Calculations on the (110) face of WCr (Pm-3m) (4.2-Å-thick slab) with DFT-HSE06 (remark: doubtful: it includes the strain energy of another functional's geometry) yield a surface energy of 3.75 J/m².